Simulation summary

Crystal	System	Functional	Remark	Result
a 3-layer stack of WS2 in AbA BcB CbC stacking	sites lettered from the bottom, anions in capitals	rev-vdW-DF2	not checked against measurements; this method probably binds layers somewhat too strongly	interlayer binding energy (per interface) 22.61 meV/Å²
parallel bilayer of CaI2 sliding from AbC AbC to AbC BcA stacking	stacking listed bottom to top, anions in uppercase	r2SCAN+rVV10	not checked against measurements	interlayer binding energy (in AbC AbC stacking) 9.52 meV/Å²; sliding barrier (out of AbC AbC stacking) 17.42 meV per unit cell; sliding barrier per area (out of AbC AbC stacking) 1.003 meV/Å²; sliding barrier (out of AbC BcA stacking) 14.21 meV per unit cell; peak interlayer shear stress (out of AbC AbC stacking) 194 MPa
5L MoSe2 with AbA-BcB-CaC-AbA-CaC stacking	stacking listed bottom to top, anions in uppercase	LDA	not checked against measurements; the LDA lacks long-range dispersion	interlayer binding energy (per interface) 12.87 meV/Å²